r²SCAN predicts that a (001)-oriented rock-salt lead selenide surface (15.5 Å thick film) has a CBM depth below vacuum of 3.60 eV. As measured, PbSe (Fm-3m) has an electron affinity of 4.2 eV.
GGA-PBEsol gives a (112̄0)-oriented 2H-Si₀.₅Ge₀.₅ surface (7.8 Å layer with hydrogen surface passivation) a CBM depth below vacuum of 3.15 eV.
r²SCAN predicts that a (110)-oriented cubic cadmium selenide surface in F4̄3m (10.9 Å thick film) has a CBM depth below vacuum of 4.31 eV. In experiments on CdSe (P63mc), the electron affinity is 4.95 eV (approximate value).
PBEsol+D3 gives a (112̄0)-oriented ordered In₀.₅Ga₀.₅Sb surface in P3m1 (6.8 Å thick film) a CBM depth below vacuum of 4.25 eV.
LDA predicts that a (010)-oriented zirconia surface in Pca2₁ (10.2 Å thick film) has a CBM depth below vacuum of 4.04 eV. When ZrO2 (phase not stated) is measured, the electron affinity is 2.07 eV.
AM05 predicts that a (112̄0)-oriented 2H-aluminum phosphide surface (7.7 Å thick film) has a CBM depth below vacuum of 3.90 eV.
LDA predicts that a freestanding sheet of CdMnCl₄ in C2/m (1L) has a CBM depth below vacuum of 4.60 eV.
GGA-PBEsol gives a (100)-oriented ordered Zr₀.₅Ti₀.₅O₂ surface in I4̄m2 (7.8 Å thick film) a CBM depth below vacuum of 3.85 eV.
HSE predicts that a (100)-oriented silicon carbide surface in C2/m (14.9 Å thick film) has a CBM depth below vacuum of 3.18 eV. Measurements on SiC (6H, P63mc) find an electron affinity of 3.45 eV.
GGA-PBE gives a (112̄0)-oriented PbSb2O6-type strontium metaantimonate surface (10.7 Å thick film) a CBM depth below vacuum of 5.11 eV.
PW91 predicts that a slab cut parallel to the (100) plane of titanium dioxide (approximately 12 Å thick, with S on the outermost O sites) has a CBM depth below vacuum of 5.55 eV.
LDA predicts that a (112̄0)-oriented ordered Hg₀.₅Zn₀.₅S surface in P3m1 (7.9 Å thick film) has a CBM depth below vacuum of 4.15 eV.